| Crystal | Symmetry | Functional | Result |
|---|---|---|---|
| monoclinic Ca2NiAsO6 | P2_1/m, no. 11 | DFT-HSE06 | computed E_g^dir 1.21 eV |
| monoclinic CoSb2Se4 | C2/m, no. 12 | DFT-HSE06 | computed E_g^dir 1.49 eV; computed band gap in the presence of spin-orbit coupling 1.26 eV |
| monoclinic NaGaS3 | P2_1, no. 4 | DFT-HSE06 | computed E_g^dir 3.28 eV; computed band gap in the presence of spin-orbit coupling 2.94 eV |
| triclinic C14H7N4O12Rb | P-1, no. 2 | DFT-HSE06 | computed E_g^dir 3.61 eV; computed band gap in the presence of spin-orbit coupling 3.59 eV |